formula; space group; theory; result
CaZn3Fe8O16; I-42d; r2SCAN+U; "largest atomic moment 3.99 μB; magnetisation 0.00 T; lead of parallel spins over the best other order -12 meV per magnetic atom"
(110)-oriented tetragonal FePt2Cu surface; I4/mmm, no. 139; r2SCAN; surface energy 2.28 J/m2
Mg3IrO6; R-3; HSE06; theoretical band gap 2.01 eV
Al2SnAs2; Amm2; r2SCAN+rVV10; net magnetic moment 0.00 μB/atom
orthorhombic Li3NbO3; Pmn2_1, no. 31; PET-MAD, harmonic, on a structure that the potential relaxed and DFT didn't; "lowest optical phonon at Γ (negative if imaginary) by a learned potential 25 cm⁻¹; highest phonon at Γ without the LO shift by a learned potential 731 cm⁻¹; lowest phonon among the waves that double the cell (negative if imaginary) by a learned potential 10 cm⁻¹; most imaginary phonon (negative, or 0 if there is none) by a learned potential 0 cm⁻¹; top of the phonon spectrum by a learned potential 779 cm⁻¹; mean phonon frequency by a learned potential 405 cm⁻¹"
trigonal KTlBiF6; P3, no. 143; r2SCAN; formation energy -2.52 eV/atom
triclinic AlNbMoO7; P1, no. 1; r2SCAN+rVV10; theoretical band gap 1.76 eV
monoclinic Y2Be2[B2O6(OH)](OH)3; P2_1, no. 4; r2SCAN; net magnetic moment 0.00 μB/atom
orthorhombic ordered Ba0.5Ca0.5SnSb2; Cmme, no. 67; r2SCAN; formation energy -0.57 eV/atom
monoclinic CuNi2CrO6; P2_1/m, no. 11; r2SCAN+U; "energy above competing phases 50 meV/atom; states at Fermi level 0.10 per eV per atom"
orthorhombic Ni3CuCd4Zn4; Amm2, no. 38; r2SCAN+rVV10; formation energy -0.07 eV/atom
orthorhombic SrCu4O3; Pmma, no. 51; r2SCAN; formation energy -1.14 eV/atom